First-principles data

tetragonal CoAg7 (space group No. 139) by r²SCAN → magnetization M 0.00 μ_B/atom
tetragonal Gd2BiO2 (space group No. 139), [100]–[001] shear strain: +1.5% by r²SCAN → magnetization M 2.80 μ_B/atom